DFT results

Formula	Symmetry	System	Functional	Remark	Result
NbS<sub>2</sub>Se<sub>2</sub>W	P-6m2	neutral Se monovacancy, 24-atom cell	DFT-PBE	-	density of states within about 0.4 eV of the Fermi level 0.310 states/eV per atom
eta-Hf<sub>3</sub>N<sub>2</sub>	R-3m	neutral C interstitial defect, 35-atom cell	DFT-PBE	-	density of states within about 0.4 eV of the Fermi level 0.318 states/eV per atom
cubic Laves phase Au<sub>2</sub>Na	-	Hf-for-Na substitution, 1 in 8	DFT-PBE	-	density of states within about 0.4 eV of the Fermi level 0.371 states/eV per atom
ordered In<sub>0.5</sub>Ga<sub>0.5</sub>As<sub>0.5</sub>Sb<sub>0.5</sub>	R3m	Pb-for-In substitution, 1 in 7	DFT-PBE	doubtful	density of states within about 0.4 eV of the Fermi level 0.165 states/eV per atom
Hf3NbN4	Pm-3m	neutral N vacancy (next to 4 Hf and 2 Nb), 32-atom cell	RPBE	-	density of states within about 0.4 eV of the Fermi level 0.346 states/eV per atom
FeGa<sub>2</sub>Ge<sub>2</sub>W	P-4m2	-	DFT (LDA)	-	density of states within about 0.4 eV of the Fermi level 0.698 states/eV per atom; spin polarisation near the Fermi level -19.23 %; largest spin moment on one atom 1.529 μB
Al<sub>2</sub>N<sub>5</sub>Ti<sub>3</sub>	C2/m	-	DFT (LDA)	-	density of states within about 0.4 eV of the Fermi level 0.326 states/eV per atom
CrMo<sub>2</sub>N<sub>4</sub>Nb	P-6m2	Mn-for-Cr substitution, 1 in 4	DFT-PBEsol	doubtful	density of states within about 0.4 eV of the Fermi level 0.522 states/eV per atom
CrB-type BNb	-	N-for-B substitution, 1 in 14	r2SCAN+SOC	-	density of states within about 0.4 eV of the Fermi level 0.267 states/eV per atom
InAl3C3	P-6m2	-	DFT (LDA)	-	density of states within about 0.4 eV of the Fermi level 0.262 states/eV per atom
CTiW	P3m1	neutral W interstitial, 27-atom cell	DFT-PBE	-	density of states within about 0.4 eV of the Fermi level 0.387 states/eV per atom
Ag<sub>3</sub>Cu<sub>3</sub>Sn<sub>2</sub>	Pmm2	under -0.75% of biaxial strain in the (100) plane (on the ordered crystal's own axes)	DFT-PBE	-	density of states within about 0.4 eV of the Fermi level 0.254 states/eV per atom
MoReS<sub>8</sub>W<sub>2</sub>	-	neutral S-on-W antisite defect in a sheet, 36-atom cell	r2SCAN+SOC	-	density of states within about 0.4 eV of the Fermi level 0.134 states/eV per atom
MoS<sub>4</sub>Ti	P-6m2	Hf-for-Ti substitution, 1 in 4	PBE+D3(BJ)	-	density of states within about 0.4 eV of the Fermi level 0.204 states/eV per atom
Ba<sub>2</sub>NbO<sub>6</sub>Ti	P4/mmm	Cl-for-O substitution (next to 1 Nb and 1 Ti), 16.7% Cl	DFT (LDA)	-	density of states within about 0.4 eV of the Fermi level 0.339 states/eV per atom
TlBi2	P6/mmm	Cd substituting for Tl, 1 in 12	DFT-PBE	doubtful	density of states within about 0.4 eV of the Fermi level 0.416 states/eV per atom
C<sub>3</sub>Nb<sub>2</sub>Zr	P-3m1	-	DFT-r2SCAN	-	density of states within about 0.4 eV of the Fermi level 0.295 states/eV per atom
ordered ScGe<sub>2</sub>In<sub>0.5</sub>Ga<sub>0.5</sub>Te<sub>5</sub>	P3m1	-	DFT-PBEsol	-	density of states within about 0.4 eV of the Fermi level 0.331 states/eV per atom
delta′-NNb	P6<sub>3</sub>/mmc	-	PW91	-	density of states within about 0.4 eV of the Fermi level 0.216 states/eV per atom
ordered TiMo<sub>0.75</sub>W<sub>0.25</sub>CN	P3m1	-	DFT-PBE	-	density of states within about 0.4 eV of the Fermi level 0.340 states/eV per atom; spin polarisation near the Fermi level -1.10 %; largest spin moment on one atom 0.551 μB; energy of mixing from TiWCN and TiMoCN in the P3m1 structure -0.733 meV/atom
B2 AgLi	-	-	WC	-	density of states within about 0.4 eV of the Fermi level 0.286 states/eV per atom
ordered ZrAs<sub>1.5</sub>P<sub>0.5</sub>	Pm	Hf-for-Zr substitution (site 4 of 4), 6.25% Hf	DFT-PBEsol	-	density of states within about 0.4 eV of the Fermi level 0.192 states/eV per atom
C<sub>3</sub>Hf<sub>4</sub>N	Pm-3m	neutral Hf monovacancy (next to 4 C and 2 N), 32-atom cell	DFT-PBE	-	density of states within about 0.4 eV of the Fermi level 0.180 states/eV per atom
Ge<sub>2</sub>PdPt	Pmn2<sub>1</sub>	neutral Pd monovacancy, 32-atom cell	DFT-r2SCAN	-	density of states within about 0.4 eV of the Fermi level 0.294 states/eV per atom